Computed values

## bixbyite indium oxide (Ia-3, #206), point defect Sn_{In}, charge +1, on the In site with 6 O at 2.18 Å, atom: O with 1 Sn at 2.09 Å and 3 In at 2.17 to 2.27 Å, 2.1 Å from the defect
r2SCAN results
O Bader charge q (ground state): -1.29 e
shift in the QTAIM atomic charge of O from its value in the defect-free crystal: 0.00 e

## gas-phase reaction HfH3 → HfH2 + H
a collision-limit estimate on CCSD(T)//PBE0-D3(BJ) results
remark: not checked against measurements
log10 k_∞ (s⁻¹), upper bound, 200 °C: -17.4
log10 k_∞ (s⁻¹), upper bound, 300 °C: -11.6
log10 k_∞ (s⁻¹), upper bound, 400 °C: -7.6

## non-crystalline SiC hydrogenated to 42 at.% H (cell formula Si₄₀C₄₄H₆₀), one Xe atom, diffusion bottleneck in one simulation cell, ring of 10 Si + 10 C, center 1.31 Å from the nearest unperturbed host atom, closest contact d(Xe–H) = 2.27 Å
r2SCAN+rVV10 results
remark: the glass is a bond-switching model
length of the jump through the saddle point: 4.8 angstrom
maximum displacement of any glass atom between the initial and final states of the hop: 2.9 angstrom
E_TS − E(shallower site) for that single hop at coarser settings: 2.14 eV
single-hop migration barrier from the deeper site (coarser settings): 2.77 eV

## amorphous mixed oxide of indium, gallium and zinc in the atomic proportions 1:1:2, O atom (bonded to 1 In and 2 Ga; 2.69 Å from the defect) at an O vacancy (charge +2; the missing O was bonded to 2 Ga and 1 Zn; nearest metals Ga at 1.7 Å, Zn at 1.9 Å, Ga at 1.9 Å, Zn at 3.3 Å and In at 3.3 Å)
r2SCAN results
remark: not checked against measurements; a learned potential made the glass; the structure isn't a minimum in HSE06; includes a lasting rearrangement of the glass; without the cell's charged background, about 0.2 eV higher per unit of positive charge; with the core hole its sign may differ
O 1s binding energy shift in the initial-state approximation, relative to the O mean in the pristine film: 0.12 eV
initial-state ΔBE(O 1s) vs. the same atom without the defect: 0.20 eV

## IrAl (Pm-3m, #221), suspended 1.17 nm diameter [100]-oriented nanowire, 24-atom Al₁₂Ir₁₂ repeat unit
PBEsol + non-self-consistent spin-orbit coupling on rescaled r2SCAN geometries results
g(E_F), electronic density of states per atom at the Fermi level: 0.400 states/(eV atom)

## amorphous Ga-Zn oxide (Ga:Zn = 2:1), Ga atom (neighbours O at 1.84, 1.86, 1.94 and 2.13 Å; nearest metal Zn at 2.52 Å; 2.67 Å from the defect) at an O vacancy holding one H (charge 0; as H on metal; the missing O was bonded to 3 Ga; nearest metals Ga at 1.5 Å, Ga at 2.0 Å, Ga at 2.7 Å, Zn at 2.8 Å and Zn at 3.4 Å)
LAK on r2SCAN geometries results
remark: a learned potential made the glass; this form is never the stable one in HSE06
integrated s spin density within the atom's PAW sphere: 0.055 electrons
α minus β p-electron population in the atom's PAW sphere: 0.059 electrons
d-orbital spin population in the atom's PAW sphere: 0.015 electrons

## Si-terminated C54 TiSi2(010) roughened by a half-monolayer strip of its own atoms between two straight steps, cut with its top layer 0.72 Å above the next (Ti) layer, steps about 12.8 Å apart, 122 Å² surface cell, with a the shortest axis and c the longest
LAK + Boltzmann transport results
remark: the same calculation in r2SCAN missed its lab check on pure metals; the bare face reconstructs in this cell
non-specularity 1 − p of electron scattering (0 if specular): 0.561
surface-scattering contribution to the resistivity–thickness product per surface, thick-film limit, averaged over current directions: 10.86 μΩ cm nm
surface-induced resistivity increment times thickness, Δρ_s·d, per surface (thick film, step-parallel transport along [100]): 5.98 μΩ cm nm
thickness times the resistivity added by one surface of a thick film, for current crossing the steps along [001]: 15.98 μΩ cm nm

## amorphous InGaZnO₄ with a low mass density of 5.24 g cm⁻³, O atom (bonded to 2 In and 1 Ga; 2.74 Å from the defect) at an O vacancy (charge +2; the missing O was bonded to 2 In and 1 Ga; nearest metals In at 2.4 Å, Ga at 2.5 Å, In at 2.6 Å, Ga at 3.2 Å and In at 3.4 Å)
LAK on r2SCAN geometries results
remark: such values missed their lab check; a learned potential made the glass
nuclear quadrupole coupling constant C_Q of ¹⁷O: 4.07 MHz